Calculated properties

amorphous InGaZnO4, O atom (of a hydroxyl; neighbours Ga at 1.89 Å (which has 4 O), Zn at 2.01 Å (5 O); H at 0.971 Å; 0.97 Å from the defect) at interstitial H (charge +1; as a hydroxyl; nearest metals Zn at 2.2 Å, Ga at 2.4 Å, In at 2.7 Å, Ga at 2.8 Å and In at 2.9 Å) | r2SCAN ΔSCF (remark: a learned potential made the glass; without the cell's charged background, about 0.2 eV higher per unit of positive charge) | core-electron binding energy shift ΔCEBE of O 1s from the O mean in the defect-free film 1.49 eV